{"formula": "La₅P₄S", "sg": "No. 12", "case": "B dopant on a P site (site 1 of 2), 1/12 substitution", "xc": "r2SCAN", "substitutional energy [eV]": 4.59}
{"formula": "W2S3Te", "case": "V substituting for W (next to 5 S and 1 Te) in a sheet, 1 in 12", "xc": "r²SCAN+rVV10", "total magnetic moment per cell [Bohr magnetons]": 1, "highest spin moment of any atom [Bohr magnetons]": 0.625}
{"formula": "NaCuF₃", "sg": "No. 62", "case": "(001)-oriented surface, 5.4 Å slab", "xc": "PBEsol+U", "remark": "doubtful: the run may have ended in a false, metastable or unconverged electronic or spin state", "net magnetization [μB per atom]": 0.00}
{"formula": "SrPtAl₂Si", "sg": "No. 107", "case": "(100)-oriented surface, 10.5 Å slab", "xc": "HSE06", "work function Φ [eV]": 3.91}
{"formula": "BaCa₃Al₈", "sg": "No. 156", "case": "neutral missing Ca atom (next to 12 Al and 4 Ca), 36-atom supercell, elemental reference states", "xc": "PET-OMat-S (machine-learned potential)", "formation energy E_f [eV]": 1.99}
{"formula": "In₂Ga₂P₃As", "sg": "No. 156", "case": "(11-20)-oriented surface, 6.0 Å slab", "xc": "HSE06", "electron affinity χ [eV]": 4.16}
{"formula": "Ti₅S₄", "sg": "No. 87", "case": "(110)-oriented surface, 6.6 Å slab", "xc": "r2SCAN", "calculated band gap [eV]": 0.00}
{"formula": "SiO₂", "sg": "No. 12", "case": "As dopant on a Si site (site 1 of 3), 1/12 substitution", "xc": "AM05", "calculated widest DOS gap near the Fermi level EF [eV]": 3.122, "calculated occupied-unoccupied gap [eV]": 0.764, "expt.": "undoped SiO2 (phase not stated): band gap = 9.0 eV (indirect)"}
{"formula": "IrIn₃", "sg": "No. 136", "case": "Hg dopant on an In site (2-fold site), 1/24 substitution", "xc": "r2SCAN", "substitutional energy [eV]": 0.00}
{"formula": "Ti₅Te₈", "sg": "No. 12", "case": "neutral missing Ti atom (7-fold site), simulation box of 26 atoms", "xc": "r2SCAN", "mean radial displacement of the defect's first coordination shell (positive outward) [Å]": -0.057, "maximum host-atom displacement Δr_max [Å]": 0.138}
{"formula": "Cu₃Zn", "sg": "No. 139", "case": "Au dopant on a Cu site (site 2 of 2), 1/24 substitution", "xc": "PBEsol", "substitutional energy [eV]": -0.11}
{"formula": "Y4RuIr2", "sg": "R-3m", "xc": "r2SCAN", "mean density of states in a window of roughly ±0.2 eV centred on EF [states/eV per atom]": 0.470}
{"formula": "Zn₄Ga₅Al₂", "sg": "No. 12", "case": "(100)-oriented surface, 10.4 Å slab", "xc": "PBEsol", "work function Φ [eV]": 4.09}
{"formula": "Ca₄AuAgN₂", "sg": "No. 38", "case": "(010)-oriented surface, 8.8 Å slab", "xc": "SevenNet-l3i5+D3(BJ) (machine-learned potential)", "E_surf [J m⁻²]": 1.18}
{"formula": "Ca2Zn7Ga", "sg": "P-4m2", "xc": "LDA", "ΔEf [eV/atom]": -0.28}
{"formula": "LaTlSeTe", "sg": "No. 160", "case": "(11-20)-oriented surface, 6.7 Å slab", "xc": "HSE12s+SOC", "calculated direct gap Eg,dir [eV]": 1.641}